Compound & Symmetry & Theory & Remark & Formation energy per atom [eV/atom] \\
\hline
Ge5Sn3 & P3m1 & PBE+SOC & doubtful: it includes the strain energy of another functional's geometry & 0.0 \\
BiSe$_{4}$V & P2/m, no. 10 & LDA & doubtful: it includes the strain energy of another functional's geometry & -0.4 \\